Calculated properties

We ran r2SCAN on ordered Mg0.25Cd0.25Zn0.5O (#121) and found that its highest phonon frequency is 610 cm-1, its highest longitudinal phonon frequency at gamma is 610 cm-1, its mean phonon frequency is 323 cm-1, its Debye temperature of the mean phonon frequency is 620 K, its widest phonon gap is 65 cm-1 and its zero point energy is 60.1 meV/atom.

We ran r²SCAN+rVV10 on MgAl2Se2S2 (#166) (at a temperature of 300 K) and found that its median speed (heat carriers along the worst direction) is 1.7 km/s and its median lifetime (heat carriers along the worst direction) is 69 ps.